Computed values

- Al3 As4 In1 (space group P-43m, cubic), Sr replacing In, chemically ordered alloy: hybrid DFT (HSE06) distance from the Sr atom to its nearest neighbour, As (charge +1) 2.90 Å, displacement of the Sr atom from the lattice site (charge +1) 0.48 Å, distance from the Sr atom to its nearest neighbour, As (charge 0) 2.88 Å, displacement of the Sr atom from the lattice site (charge 0) 0.41 Å, distance from the Sr atom to its nearest neighbour, As (charge -1) 2.85 Å, displacement of the Sr atom from the lattice site (charge -1) 0.05 Å
- Cl/WSi2(112) (tetragonal, Si termination, O precoverage 14.5 nm⁻²), A = 1.24 nm²: RPBE//rev-vdW-DF2 (remark: the same calculation in rev-vdW-DF2 missed its lab check on clean surfaces; the surface itself rearranges; the layer rearranges into a higher form than its reference, and a lower one may exist; the layer has a lower arrangement that the search missed; may include a further rebuilding of the surface) adsorption energy (negative if bound) -3.43 eV, change in adsorption energy from the clean surface (positive if weaker) 0.06 eV